HSE06-D3//r²SCAN+rVV10 gives SiMe3Cl adsorbed on amorphous SiO2 with 4.1 Si-CH3 per nm² (molecularly adsorbed at 0.69 per nm²) (remark: not checked against measurements; one small patch, and a learned potential made the glass) an adsorption energy (negative if bound) of -0.57 eV.